Calculated properties

TaPt2 (I4/mmm), (001) surface plane, 16.8 Å film; OFR2 (remark: doubtful: it includes the strain energy of another functional's geometry); surface energy: 2.45 J/m2
Zr2TiVC4 (R3m), (11-20) surface plane, 6.3 Å film; r2SCAN meta-GGA; surface energy: 3.03 J/m2
CdZn3Se2Te2 (R3m), (11-20) surface plane, 8.4 Å film; PET-OMat-S (machine-learned potential); surface energy: 0.22 J/m2
V4AuAsN2 (P-6m2), (11-20) surface, 4.5 Å film; PET-MAD-S 1.6 (machine-learned potential); surface energy: 1.84 J/m2
HfPd5In4 (P4/mmm), (110) surface plane, 9.4 Å film; PET-OMat-S (machine-learned potential); surface energy: 0.86 J/m2
ScPtGaAl (Cmc2_1), (010) surface plane, 9.7 Å film; r2SCAN meta-GGA; surface energy: 1.53 J/m2
MgPbS2 (R-3m), (11-20) surface plane, 5.8 Å film; r2SCAN meta-GGA; surface energy: 0.71 J/m2
Zr8Au (I4/mmm), (100) surface plane, 4.8 Å film; EAM (force field); surface energy: 1.52 J/m2
Y4AsTe3 (I4/mmm), (100) surface, 15.0 Å film; N12 (remark: doubtful: it includes the strain energy of another functional's geometry); surface energy: 0.38 J/m2
HgZn2Te3 (Cc), (010) surface plane, 19.8 Å film; HSE06 hybrid DFT; surface energy: 0.20 J/m2
Zr2SbP (P63/mmc), (11-20) surface, 9.5 Å film; r2SCAN+SOC (remark: doubtful: it includes the strain energy of another functional's geometry); surface energy: 1.60 J/m2
Mg3SSe2 (Cc), (010) surface plane, 6.2 Å film; N12-SX (remark: doubtful: it includes the strain energy of another functional's geometry); surface energy: 0.56 J/m2
TiNbC (R3m), (11-20) surface plane, 7.7 Å film; SevenNet-l3i5 (machine-learned potential); surface energy: 2.49 J/m2
diiron carbide (Fe2C) (Pbcm), (010) surface plane, 7.3 Å film; r2SCAN meta-GGA; surface energy: 2.80 J/m2
Zn2Al7 (P-31m), (10-10) surface plane, 16.9 Å film; vdW-DF2 (remark: doubtful: it includes the strain energy of another functional's geometry); surface energy: 0.49 J/m2
Ru4RhAl5 (P4/mmm), (101) surface, 8.7 Å film; r2SCAN+SOC (remark: doubtful: it includes the strain energy of another functional's geometry); surface energy: 2.73 J/m2